crystal; theory; result
P63/mmc Ti2AlC(0001) on Pnma BaCu2Se2(100); r²SCAN+rVV10; d_min (film–substrate) 2.47 Å
film of body-centered cubic Li(110) on orthorhombic GdAlO3(100); r²SCAN+rVV10; "d_min (film–substrate) 1.84 Å; interface dipole Δ 0.26 eV"
film of hexagonal NiSb(10-10) on tetragonal SnO(001); r²SCAN+rVV10; "d_min (film–substrate) 2.63 Å; interface dipole Δ 0.55 eV"
film of orthorhombic TiSi(001) on monoclinic HfO2(10-1); r²SCAN+rVV10; "d_min (film–substrate) 1.73 Å; interface dipole Δ 0.70 eV"
R-3m SrSn2As2(0001) on Pnma BiF3(100); r²SCAN+rVV10; "d_min (film–substrate) 2.94 Å; interface dipole Δ -0.87 eV"
Pmn21 WTe2(001) on F-43m AlP(110); r²SCAN+rVV10; "d_min (film–substrate) 3.57 Å; interface dipole Δ -0.19 eV"
I41/amd YSi2(001) on R-3m B6O(0001); r²SCAN+rVV10; "d_min (film–substrate) 2.02 Å; interface dipole Δ -0.27 eV"
P63/mmc C(0001) on R-3m Ba3Nb2O8(0001); r²SCAN+rVV10; "d_min (film–substrate) 3.21 Å; interface dipole Δ 0.12 eV"
film of hexagonal YSi2(11-20) on trigonal Nd2O2Se(0001); r²SCAN+rVV10; "d_min (film–substrate) 1.80 Å; interface dipole Δ 1.26 eV"
film of rhombohedral Ni3C(10-14) on cubic K2SiF6(110); r²SCAN+rVV10; "d_min (film–substrate) 2.11 Å; interface dipole Δ 0.76 eV"
film of hexagonal ZrB2(10-11) on cubic ZrOS(110); r²SCAN+rVV10; "d_min (film–substrate) 1.92 Å; interface dipole Δ -0.37 eV"
film of α-Co2Si(101) on α-Zn2SiO4(21-31); r²SCAN+rVV10; "d_min (film–substrate) 1.72 Å; interface dipole Δ 0.11 eV"